Computed values

At the hybrid DFT (HSE06) level, S substituting for O in cubic La2O3 shows a r_min(S–La), charge state q = -1 of 2.66 Å and a magnitude of the S displacement from its lattice site for defect charge -1 of 0.48 Å.